Calculated properties

When a shorted capacitor of tetragonal (P4mm) KNbO3 (001) between Co-ended CoAl(001) electrodes (16 cation planes thick, ending in NbO2 below and KO above, CsCl-type CoAl strained to fit the film, abrupt single-domain model, polarized toward the top interface) is calculated with HSE06 band edges on the r2SCAN+rVV10 line-up (remark: this method missed its lab check; carriers spilled into the film in r2SCAN+rVV10, so barriers and fields reflect a pinned band edge, not the interface), the electron barrier (interface that the polarization points away from) is 0.67 eV, the electron barrier (interface that the polarization points toward) is 0.05 eV, the hole barrier (interface that the polarization points away from) is 2.24 eV and the hole barrier (interface that the polarization points toward) is 2.85 eV.